Simulation summary

At the r²SCAN level, a neutral As vacancy in Tl3AsSe3 [R3m] (28-atom cell) shows a mean outward shift of the defect site's first shell of neighbours of -0.731 Å and a largest shift of a host atom of 2.109 Å.